We ran DFT-PBEsol on Na$_2$CdSnO$_4$ (No. 82) and found that its lowest Γ-point phonon frequency excluding acoustic modes (imaginary reported as negative) is 115.1 cm^-1, its mean high-frequency relative permittivity is 3.692, its long-wavelength refractive index n$_∞$ averaged over polarisation directions is 1.921 and its birefringence Δn (n$_e$ − n$_o$) is 0.079.
We ran DFT-HSE06 on Al3NPAs (P3m1) and found that its theoretical bandgap energy is 0.16 eV.